Calculated properties

the orthorhombic Hf<sub>6</sub>In<sub>5</sub>Sb(010) surface in Cmmm (6.6-Å-thick slab) was studied in mBEEF, where its workfunction equals 4.1 eV. the tetragonal CoPtCuAl<sub>5</sub>(110) surface in P4mm (10.0-Å-thick slab) was studied in DFT (PBEsol), where its workfunction equals 4.7 eV.